r2SCAN+U+rVV10 run on MnAl2I2Br6 in C2/m finished: mean Mn spin moment together with the spin it induces in its surroundings = 5 μ_B